DFT results

DFT-HSE06 run on cubic boron monoarsenide, manganese diffusing interstitially, path: the lowest for long-range travel, charge +1 (remark: not checked against measurements) finished: lowest eigenvalue of the saddle-point elastic dipole tensor relative to the orientation-averaged ground state (positive for lattice expansion) = -4.3 eV, intermediate principal component of the activation elastic dipole, saddle point minus orientation-averaged ground state (positive if it expands the crystal) = 3.4 eV, maximum eigenvalue of the elastic dipole difference P_saddle − ⟨Pgs⟩, with ⟨ ⟩ the average over orientations (positive = expansive) = 15.1 eV
DFT-r2SCAN run on theta-aluminum(III) oxide (C2/m, no. 12), iron diffusing interstitially, path: the lowest for long-range travel along one line, charge +3 (remark: a rival form or path lies close; the supercell may bias an open shell's anisotropy; not checked against measurements) finished: lowest eigenvalue of the saddle-point elastic dipole tensor relative to the orientation-averaged ground state (positive for lattice expansion) = -7.1 eV, intermediate principal component of the activation elastic dipole, saddle point minus orientation-averaged ground state (positive if it expands the crystal) = -1.5 eV, maximum eigenvalue of the elastic dipole difference P_saddle − ⟨Pgs⟩, with ⟨ ⟩ the average over orientations (positive = expansive) = 3.5 eV
DFT-HSE06 run on bixbyite yttrium sesquioxide, vacancy-mediated carbon diffusion on the oxygen sublattice, path: the lowest for long-range travel, charge -2 (remark: a rival form or path lies close; not checked against measurements) finished: lowest eigenvalue of the saddle-point elastic dipole tensor relative to the orientation-averaged ground state (positive for lattice expansion) = -1.3 eV, intermediate principal component of the activation elastic dipole, saddle point minus orientation-averaged ground state (positive if it expands the crystal) = 3.6 eV, maximum eigenvalue of the elastic dipole difference P_saddle − ⟨Pgs⟩, with ⟨ ⟩ the average over orientations (positive = expansive) = 12.9 eV
DFT-HSE06 run on zinc-blende ZnS (F-43m), Au migration by the interstitial mechanism, path: the lowest for long-range travel, charge +1 (remark: not checked against measurements) finished: lowest eigenvalue of the saddle-point elastic dipole tensor relative to the orientation-averaged ground state (positive for lattice expansion) = -6.5 eV, intermediate principal component of the activation elastic dipole, saddle point minus orientation-averaged ground state (positive if it expands the crystal) = -3.3 eV, maximum eigenvalue of the elastic dipole difference P_saddle − ⟨Pgs⟩, with ⟨ ⟩ the average over orientations (positive = expansive) = 2.6 eV
RPBE run on WC-type tantalum(III) nitride, vacancy-mediated rhenium diffusion on the tantalum sublattice, path: the lowest for long-range travel within one plane (remark: a rival form or path lies close; not checked against measurements) finished: lowest eigenvalue of the saddle-point elastic dipole tensor relative to the orientation-averaged ground state (positive for lattice expansion) = 7.5 eV, intermediate principal component of the activation elastic dipole, saddle point minus orientation-averaged ground state (positive if it expands the crystal) = 10.0 eV, maximum eigenvalue of the elastic dipole difference P_saddle − ⟨Pgs⟩, with ⟨ ⟩ the average over orientations (positive = expansive) = 20.0 eV
DFT-HSE06 run on rock-salt magnesium monoxide, vacancy-mediated nitrogen diffusion on the oxygen sublattice, path: the lowest for long-range travel, charge -1 (remark: a rival form or path lies close; not checked against measurements) finished: lowest eigenvalue of the saddle-point elastic dipole tensor relative to the orientation-averaged ground state (positive for lattice expansion) = 3.3 eV, intermediate principal component of the activation elastic dipole, saddle point minus orientation-averaged ground state (positive if it expands the crystal) = 3.5 eV, maximum eigenvalue of the elastic dipole difference P_saddle − ⟨Pgs⟩, with ⟨ ⟩ the average over orientations (positive = expansive) = 21.7 eV
DFT-r2SCAN run on Ag (Fm-3m), Mo migration by the vacancy mechanism, path: the lowest for long-range travel, on Ag's site, paired with a vacancy of Ag (remark: a rival form or path lies close; the same calculation in PBEsol missed its lab check) finished: lowest eigenvalue of the saddle-point elastic dipole tensor relative to the orientation-averaged ground state (positive for lattice expansion) = -1.7 eV, intermediate principal component of the activation elastic dipole, saddle point minus orientation-averaged ground state (positive if it expands the crystal) = 1.7 eV, maximum eigenvalue of the elastic dipole difference P_saddle − ⟨Pgs⟩, with ⟨ ⟩ the average over orientations (positive = expansive) = 5.6 eV
DFT-PBEsol run on zirconium(IV) silicate (I4₁/amd, no. 141), hydrogen diffusing interstitially, path: the lowest for long-range travel, charge -1 (remark: not checked against measurements) finished: lowest eigenvalue of the saddle-point elastic dipole tensor relative to the orientation-averaged ground state (positive for lattice expansion) = -6.5 eV, intermediate principal component of the activation elastic dipole, saddle point minus orientation-averaged ground state (positive if it expands the crystal) = -1.7 eV, maximum eigenvalue of the elastic dipole difference P_saddle − ⟨Pgs⟩, with ⟨ ⟩ the average over orientations (positive = expansive) = 3.1 eV
DFT-r2SCAN run on zircon-type hafnium(IV) silicate, silver diffusing interstitially, path: the lowest for long-range travel along one line, charge 0 (remark: a rival form or path lies close; the supercell may bias an open shell's anisotropy; not checked against measurements) finished: lowest eigenvalue of the saddle-point elastic dipole tensor relative to the orientation-averaged ground state (positive for lattice expansion) = -4.3 eV, intermediate principal component of the activation elastic dipole, saddle point minus orientation-averaged ground state (positive if it expands the crystal) = 0.1 eV, maximum eigenvalue of the elastic dipole difference P_saddle − ⟨Pgs⟩, with ⟨ ⟩ the average over orientations (positive = expansive) = 0.4 eV
DFT-HSE06 run on α-quartz germanium(IV) oxide, vacancy-mediated carbon diffusion on the oxygen sublattice, path: the lowest for long-range travel, charge 0 (remark: a rival form or path lies close; the supercell may bias an open shell's anisotropy; not checked against measurements) finished: lowest eigenvalue of the saddle-point elastic dipole tensor relative to the orientation-averaged ground state (positive for lattice expansion) = -0.5 eV, intermediate principal component of the activation elastic dipole, saddle point minus orientation-averaged ground state (positive if it expands the crystal) = 1.5 eV, maximum eigenvalue of the elastic dipole difference P_saddle − ⟨Pgs⟩, with ⟨ ⟩ the average over orientations (positive = expansive) = 8.0 eV
DFT-PBEsol run on rutile tin(IV) oxide, nitrogen diffusing interstitially, path: the lowest for long-range travel along one line, charge +3 (remark: not checked against measurements) finished: lowest eigenvalue of the saddle-point elastic dipole tensor relative to the orientation-averaged ground state (positive for lattice expansion) = -10.0 eV, intermediate principal component of the activation elastic dipole, saddle point minus orientation-averaged ground state (positive if it expands the crystal) = -3.8 eV, maximum eigenvalue of the elastic dipole difference P_saddle − ⟨Pgs⟩, with ⟨ ⟩ the average over orientations (positive = expansive) = 3.6 eV
DFT-PBEsol run on rhombohedral LaAlO3 (R-3c), F migration by the vacancy mechanism, path: the lowest for long-range travel, on O's site, paired with a vacancy of O, charge +1 (remark: rough, as the host's stress is far from linear; a rival form or path lies close; the pair may not be bound; an unconfirmed saddle; not checked against measurements) finished: lowest eigenvalue of the saddle-point elastic dipole tensor relative to the orientation-averaged ground state (positive for lattice expansion) = 0.2 eV, intermediate principal component of the activation elastic dipole, saddle point minus orientation-averaged ground state (positive if it expands the crystal) = 9.4 eV, maximum eigenvalue of the elastic dipole difference P_saddle − ⟨Pgs⟩, with ⟨ ⟩ the average over orientations (positive = expansive) = 14.2 eV